* ScCuSSe(100) slab in #12, 12.4 Å film: r2SCAN meta-GGA electron affinity (EA) 3.95 eV
* PdZn5 in Amm2, (110) surface, 7.0 Å film: DFT (PBEsol) surface energy per unit area 0.88 J/m^2
* TaNbN2 in #189, neutral N-site vacancy, 36-atom cell: r2SCAN meta-GGA DOS within ~0.4 eV of EF 0.215 states/eV per atom
* CsBeBr3 in R3m, neutral Br vacancy, 35-atom cell: RS-DDH (remark: doubtful) calculated widest DOS gap near the Fermi level EF 3.781 eV